A neutral Al_Sb center (next to 1 Al and 3 In) in InAl₅P₄Sb₂ (P3m1) (supercell size: 48 atoms, reference: pure elements) was studied in HSE06 (remark: doubtful: it includes the strain energy of another functional's geometry), where its defect formation energy equals 0.63 eV.

A neutral V_O center in NaLuPd₆O₈ (Pm3̄) (supercell size: 32 atoms, reference: pure elements) was studied in SCAN (remark: doubtful: it includes the strain energy of another functional's geometry), where its defect formation energy equals 3.45 eV.

A neutral Irᵢ center in Y₂IrRh₃Ge₄ (P4̄m2) (supercell size: 30 atoms, reference: pure elements) was studied in r2SCAN-L (remark: doubtful: it includes the strain energy of another functional's geometry), where its defect formation energy equals 2.25 eV.

A neutral V_N center (site 1 of 3) in In₃Al₂N₅ (R3̄m) (supercell size: 70 atoms, reference: pure elements) was studied in PBEsol+D3(BJ) (remark: doubtful: it includes the strain energy of another functional's geometry), where its defect formation energy equals 2.79 eV.

A neutral V_Cd center in MgCdZn₂Te₄ (I4̄) (supercell size: 40 atoms, reference: pure elements) was studied in PET-MAD-S 1.6+D3(BJ) (machine-learned potential), where its defect formation energy equals 2.40 eV.

Within LDA, a neutral V_S center (site 2 of 3) in In₂Ga₂S₃Se (R3m) (supercell size: 32 atoms, reference: pure elements) (remark: doubtful: it includes the strain energy of another functional's geometry) is found to have a defect formation energy of 2.48 eV.

Within r2SCAN, a neutral Cᵢ center in MgNi (P6₃/mmc) (supercell size: 36 atoms, chemical potential limit: Ni-rich) is found to have a defect formation energy of 0.71 eV.

A neutral Znᵢ center in HgZn₄STe₄ (Cm) (supercell size: 30 atoms, reference: pure elements) was studied in MS-B86bl (remark: doubtful: it includes the strain energy of another functional's geometry), where its defect formation energy equals 1.52 eV.

Within r2SCAN+D3(BJ), a neutral O interstitial in GaAl7Sb8 (Cm) (32-atom cell, from the pure elements) is found to have a defect formation energy of -1.50 eV.

Within r2SCAN, a neutral Laᵢ center in LaAg₃Sb₂ (P3̄m1) (supercell size: 36 atoms, reference: pure elements) is found to have a defect formation energy of 3.42 eV.

A neutral V_Te center (site 3 of 4) in HgZn₃Te₄ (Pm) (supercell size: 32 atoms, reference: pure elements) was studied in PBEsol, where its defect formation energy equals 1.94 eV.

A neutral V_O center (3-fold site) in Hf₃SiO₈ (P4̄3m) (supercell size: 48 atoms, reference: pure elements) was studied in MACE-MPA-0 (machine-learned potential), where its defect formation energy equals 4.90 eV.

Within PBEsol, a neutral Au vacancy in AuAg7 (Fm-3m) (32-atom cell, Au-rich) is found to have a defect formation energy of 1.29 eV.

A neutral Li interstitial in CsNaPb2Br6 (R3) (30-atom cell, from the pure elements) was studied in r2SCAN+D3(BJ) (remark: doubtful: it includes the strain energy of another functional's geometry), where its defect formation energy equals -0.66 eV.

Within HSE06, a neutral V_Sn center (site 3 of 3) in SiSn (C2) (supercell size: 30 atoms, chemical potential limit: Sn-rich) (remark: doubtful: it includes the strain energy of another functional's geometry) is found to have a defect formation energy of 2.57 eV.

A neutral Ag_Cu center (4-fold site) in Sr₂AgCu₃As₄ (P4̄m2) (supercell size: 30 atoms, reference: pure elements) was studied in PBEsol, where its defect formation energy equals -0.09 eV.